Calculated properties

Compound  System  Functional  Remark  Result
low-density non-crystalline InGaZnO4 (mass density 5.24 g/cm³)  O atom (bonded to 1 In and 2 Zn; 3.09 Å from the defect) at an O vacancy holding one H (charge -1; as H on metal; the missing O was bonded to 2 Ga and 1 Zn; nearest metals Ga at 1.8 Å, Zn at 2.0 Å, Ga at 2.8 Å, Zn at 3.1 Å and Zn at 3.6 Å)  HSE06 on r2SCAN geometries  such values missed their lab check; a learned potential made the glass; it may ionize in a larger cell; metals trap two of the electrons, and in HSE06 such forms are almost never as stable as charge +1  quadrupole coupling C_Q of ¹⁷O 4.20 MHz
amorphous In-Ga oxide (In:Ga = 1:5)  O atom (neighbours Ga at 1.77 Å (which has 4 O), Ga at 1.80 Å (4 O); 2.2 Å from the defect) at an O vacancy (charge +2; the missing O was bonded to 1 In and 2 Ga; nearest metals Ga at 2.0 Å, In at 2.4 Å, Ga at 2.5 Å, Ga at 3.4 Å and Ga at 3.7 Å)  r2SCAN  such values missed their lab check; a learned potential made the glass; the structure isn't a minimum in HSE06; includes a lasting rearrangement of the glass  quadrupole coupling C_Q of ¹⁷O -7.01 MHz; field-gradient asymmetry η 0.69